Simulation summary

Calculations on the reaction 3 RhCp(CO)2(g) + 4 SiH3N(CH3)2(g) → Rh3Si4(s) + 3 CpH(g) + 4 CH3NCH2(g) + 6 CO(g) + 13/2 H2(g) with CCSD(T) with measured sublimation enthalpies and rev-vdW-DF2's formation energy of the solid yield a heat of reaction at 298 K (ΔH) of 1.65 eV.

With RPBE//rev-vdW-DF2, we obtain for the reaction Mo(N(CH3)2)2* + H* → Mo(N(CH3)2)* + HN(CH3)2* on Si-terminated Mo5Si3(110) (remark: the saddle is only one stage's, and another may be higher; DFT didn't follow the whole path) a barrier height from the separately adsorbed reactants of 0.90 eV.

Calculations on a free-standing (101) film of 4 cation layers cut from anatase (I41/amd) TiO2 (2×1 cell, with 2 HCl taken up on each face per 39 Å² cell) with r2SCAN on r2SCAN+rVV10 geometries (remark: not checked against measurements; sensitive to the arrangement of H) yield an unsigned vacuum potential jump ΔV_vac between opposite faces of 0.00 eV.

With harmonic transition-state theory on RPBE//rev-vdW-DF2, we obtain for the decomposition CH3N(CH2)CHCHN(CH2)CH3* → CH3N(CH2)CHCN(CH2)CH3* + H* over Ni-terminated δ-Ni2Si(100), indexed with b < a < c a 200 °C forward rate constant, log10(k/s⁻¹) of 0.0, a 300 °C forward rate constant, log10(k/s⁻¹) of 2.4, a 400 °C forward rate constant, log10(k/s⁻¹) of 4.1 and a common logarithm of the rate constant of the back reaction in s⁻¹ per site, at 300 °C and unit coverages of 8.8.

Calculations on GaMe3 adsorbed on Co(0001), with a full layer of H in fcc hollows (molecularly adsorbed at 1.19 per nm²) with r2SCAN+rVV10 yield a slab deformation energy of 0.01 eV, an E(adsorbate in adsorbed geometry) − E(relaxed free adsorbate) of 0.03 eV, an adsorbate-surface interaction energy relative to the deformed fragments of -0.60 eV and a change in nonlocal dispersion energy on adsorption of -0.40 eV.

With TASK, we obtain for V_O plus 2 N replacing 2 neighboring O, near the a-Al2O3/a-InGaZnO4 heterointerface (5.1 Å from interface 1 on the amorphous Al2O3 side) (remark: one site in one model; the defect moves or rebonds away from this site; includes a wider rearrangement of the stack; the same calculation in HSE06 missed its lab check) an E(+2/0) − E_V, with E_V of amorphous InGaZnO4 of 1.13 eV.

With LAK + Boltzmann transport with a constant mean free path, we obtain for Cu2YGe2 (I4/mmm, #139) (r2SCAN-optimized geometry) (remark: the same calculation in r2SCAN missed its lab check) an effective carrier density derived from the magnitude of the averaged Hall coefficient at 295 K of 1.91 ×10²² cm⁻³ and a μ_Hall/ℓ (T = 295 K, MFP ℓ in nm) of 1.78 cm²/(V s).

Calculations on a Mo substitutional on Si (Mo_Si) in 4H-SiC (Si_k site, net magnetic moment 1 μB when the charge is +1 and 2 μB when it is 0) with DFT-r2SCAN (remark: such energies were too low in their lab check) yield an E_em for electron capture at q = +1 (vertical, if radiative) of 1.42 eV, an optical ionization energy (vertical) for electron detrapping from charge 0 of 2.04 eV, a vertical emission energy for radiative hole capture at charge state 0 of 0.57 eV and an optical ionization energy (vertical) for hole detrapping from charge +1 of 1.18 eV.